Computed values

1. monoclinic Al$_{7}$BN$_{8}$ in Cm, Pt interstitial, ordered alloy, under the most favorable growth conditions for the defect, Δμ_Pt = -0.25 eV relative to the elemental phase: r²SCAN with HSE06 band edges (remark: a lower state may be missing; the host itself is unstable; the chemical potentials are unsure; an unsure finite-size correction; not checked against measurements) ΔE$_{f}$(q = +4) with the Fermi energy at the VBM 0.17 eV, ΔE$_{f}$(q = +3) with the Fermi energy at the VBM 1.49 eV
2. β-Si$_{3}$N$_{4}$(0001) terminated with 6.0 NH$_{2}$ and 6.0 NH groups per nm², reaction N-SiH2(SiH3)* + NH3 → N-SiH2(NH2)* + SiH4 (co-reactant's ligand exchange; following N-H* + Si3H8 → N-SiH2(SiH3)* + SiH4; the grafted Si is bonded to one NH of the surface), simulation cell of area 1.50 nm²: HSE06-D3(BJ)//r²SCAN+rVV10 (remark: r2SCAN+rVV10 missed its lab check on barriers) activation energy from the adsorbed state 1.14 eV, barrier height measured from the separated reactants 0.80 eV, E(TS) − E(adsorbed products) 1.47 eV, overall ΔE‡ including the desorption step (greatest rise from any state to any that follows it) 1.14 eV